[r2SCAN on HSE06 geometries] monoclinic HfO2, pair made of substitutional yttrium on the hafnium site and hydrogen at an interstitial site, charge -1, spin 1/2, about C1 symmetry, nucleus: Hf with 7 O at 2.12 to 2.24 Å and 1 H at 2.33 Å, with the most spin (remark: this charge is never the stable one): net spin within the atom's Voronoi cell = 0.286 electrons
[PBEsol on HSE06 geometries] 4H-SiC (P6_3mc, hexagonal), substitutional silver on the silicon site, 4H polytype, charge 0, spin 3/2, on the hexagonal site of Si, about C3v symmetry, nucleus: Si with 4 C at 1.85 to 1.88 Å, 3.12 Å from the atom with the most spin, mean of 3 alike: net spin within the atom's Voronoi cell = 0.017 electrons